We ran optB86b-vdW on an antiparallel bilayer of MgCl2 on GaS midway between AbbA BaC and AbbA CbA stacking (anion positions in capital letters, lowest plane first, strained to remove the lattice mismatch) (remark: not checked against measurements) and found that its energy with respect to the AbbA BaC stacking configuration is 10.55 meV per unit cell, its vdW gap d_vdW (atomic plane to atomic plane) is 3.235 Å and its electrostatic potential difference (vacuum above minus vacuum below) is 95.3 mV.